Task: estimate the HSE06 (VASP, layers: 4) result for O2 on a Mo monolayer on W(110) with 1/4 ML of preadsorbed O.
Answer: Ea for O2 dissociation 0.11 eV, O2 adsorption energy (dissociative) -7.34 eV and electron work function prior to the arrival of O2 4.67 eV

Task: estimate the BEEF-vdW (VASP, free layers: 2, k points: 12, layers: 4, spin orbit: False) result for O2 on a Rh monolayer on Ir(111) with 1/2 ML of preadsorbed O.
Answer: Ea for O2 dissociation 0.41 eV, O2 adsorption energy (dissociative) -1.52 eV and electron work function prior to the arrival of O2 6.52 eV

Task: estimate the HSE06 (our DFT code) result for O2 on a Pd monolayer on Ru(0001) with 1/4 ML of preadsorbed O.
Answer: Ea for O2 dissociation 1.53 eV, O2 adsorption energy (dissociative) 0.48 eV and electron work function prior to the arrival of O2 6.17 eV

Task: estimate the BEEF-vdW (Quantum ESPRESSO, free layers: 2, k points: 12, layers: 4) result for O2/Mo(110) with 3/8 ML coadsorbed oxygen (beside the pair).
Answer: Ea for O2 dissociation 0.00 eV, O2 adsorption energy (dissociative) -7.01 eV and electron work function prior to the arrival of O2 5.20 eV

Q: What does the mean of r2SCAN and BEEF-vdW give for O2 on the (111) face of platinum with 3/8 of a monolayer of O adatoms at sites away from the pair?
A: The Ea for O2 dissociation is 0.59 eV, the O2 adsorption energy (dissociative) is -0.33 eV and the electron work function prior to the arrival of O2 is 6.08 eV.

Task: estimate the the mean of r2SCAN and BEEF-vdW result for O2 on Ni(111), with oxygen at 1/2 ML.
Answer: Ea for O2 dissociation 1.23 eV, O2 adsorption energy (dissociative) -0.56 eV and electron work function prior to the arrival of O2 6.70 eV

Task: estimate the r2SCAN (VASP, free layers: 2, k points: 12, layers: 4) result for O2 on Os(0001), with oxygen at 1/4 ML.
Answer: Ea for O2 dissociation 0.00 eV, O2 adsorption energy (dissociative) -4.24 eV and electron work function prior to the arrival of O2 5.33 eV